Simulation summary

We ran DFT (PBEsol) on CNTaZr2 in #5 and found that its density of states within about 0.2 eV of the Fermi energy is 0.338 states/eV per atom, its G_VRH is 136.6 GPa, its Young's modulus E in the Hill approximation is 342.5 GPa, its polycrystalline Poisson's ratio ν (Hill average) is 0.253, its speed of sound (longitudinal, polycrystalline) is 6.626 km/s and its transverse elastic wave velocity in the polycrystal is 3.808 km/s.
Measurements on Sc2Se3 (Fddd) find a band gap of 2.13 eV. We ran HSE06+D3(BJ) on Sc2Se3 in #164 and found that its computed band gap E_g is 1.94 eV.